Calculations on BaZnPtTe3 (Pmn21) with DFT (r2SCAN) yield a calculated band gap of 0.57 eV.

Calculations on BaCuMgAlSe4 (I-4) with r2SCAN+rVV10 yield a net moment of 0.00 μB per atom.

With DFT (r2SCAN), we obtain for MoAl2 (Immm) an energy of formation of -0.18 eV per atom.

Calculations on AgO5PRu (I4/mmm) with r2SCAN+rVV10 yield a volume of 10.9 Å³ per atom.

With HSEsol, we obtain for Bi3Br10Cs5F4 (Fm-3m) a calculated least direct gap of 2.16 eV, a density of 4.50 g/cm³ and an energy above competing phases of 91 meV/atom.

With DFT (r2SCAN), we obtain for AlN5Ti3 (P63/mmc) a net moment of 0.00 μB per atom.

Calculations on InIrO (P-3) with DFT (r2SCAN) yield an energy of formation of -0.97 eV per atom.

Calculations on As2B4C4Ca3Fe2 (C2) with DFT (r2SCAN) yield a largest atomic moment of 2.92 μB, a magnetisation of 0.00 T, a size of the spin polarisation at Fermi level of 0.00 % and a lead of parallel spins over the best other order of -201 meV per magnetic atom.